Computed values

formula; space group; case; measured; functional; remark; result
Hf5VC2N4; P3m1; neutral N-on-C antisite (next to 3 Hf and 3 V), 48-atom cell; -; GGA-PBEsol; doubtful: the cells may differ in a second way, such as a distortion that only some of them made, so their differences needn't come from the stated change; density of states within about 0.4 eV of the Fermi level 0.305 states/eV per atom
rhombohedral MnC2O6; R-3; ultrathin sheet, 4 layers; -; r²SCAN+rVV10; -; cleavage energy 0.3 J/m2
tetragonal molybdenum digermanide; -; niobium atom occupying a molybdenum lattice site (Nb_Mo), 1 in 9; -; PET-MAD-S 1.6 (machine-learned potential); -; substitution energy -0.4 eV
tetragonal La2ScPd4Sb3; P-4m2; -; -; HSE; -; bulk modulus 93 GPa
PdAl; P213; Pt substituting for Pd, 1 in 16; -; TM; doubtful: it includes the strain energy of another functional's geometry; substitution energy -0.3 eV
cubic ScRuNiZn; F-43m; -; -; SevenNet-0 (machine-learned potential); -; volume 14 Å³/atom
rhombohedral TaIrCu3Ni; R3m; -; -; HSE; -; "longitudinal speed of sound in a polycrystal 4.998 km/s; transverse speed of sound in a polycrystal 2.506 km/s; elastic Debye temperature 360.9 K"
tetragonal CoAu8; I4/mmm; -; -; EAM (force field); not the ground state; lowest optical phonon at the zone centre (negative if imaginary) 60.57 cm⁻¹
triclinic Y4Pt4GaSn5; P1; -; -; r²SCAN; -; calculated band gap 0.0 eV
tetragonal LaScRhSi2; I-4m2; -; -; r²SCAN; -; "lattice constant a 4.199 Å; lattice constant c 11.11 Å; density 5.817 g/cm³; mean distance to the nearest neighbour 2.661 Å; shortest distance between two atoms 2.434 Å"
LaCuO3; R-3c; Ba substituting for La, 1 in 8; -; PBEsol+DMFT; -; "largest lasting moment of a d shell in the paramagnet 0.063 μB; largest instantaneous moment of a d shell 0.933 μB"
hexagonal iron germanide; P6/mmm; -; FeGe (B20, P213): saturation moment per atom = 0.5 μB (bulk, field-saturated helimagnet); LDA (VWN); -; magnetic moment 0.6 μB/atom
tetragonal Sr2Cu3Se2O2; I4/mmm; neutral strontium vacancy (V_Sr), 36-atom cell; -; HSE12; doubtful: a missing or small moment may come from starting with too little spin, or none; density of states within about 0.4 eV of the Fermi level 0.258 states/eV per atom
Sr5MgIn4; -; (110) surface slab, about 9 Å thick, with Hg for the outermost In; -; r²SCAN; -; work function 2.8 eV
ZrTiTe4; P2/m; S substituting for Te (next to 1 Ti and 2 Zr), 1 in 16; -; rVV10; -; density of states within about 0.4 eV of the Fermi level 0.483 states/eV per atom
alpha-cristobalite germanium dioxide; P41212; -; GeO2 (amorphous): optical gap = 5.6 eV (absorption edge, fused glass); HSE; -; "calculated widest gap near the Fermi level 5.410 eV; calculated gap between filled and empty levels 5.410 eV"